Simulation summary

ScZnAlO4 [R3m] was studied in PBE (remark: doubtful: it includes the strain energy of another functional's geometry), where its heat of formation equals -2.75 eV atom⁻¹. AgInOTe [P3m1] was studied in r2SCAN, where its D(E) averaged from about 0.2 eV below to about 0.2 eV above EF equals 0.399 states/eV per atom and its mean Fermi velocity ⟨vF⟩ equals 4.900 10⁵ m/s.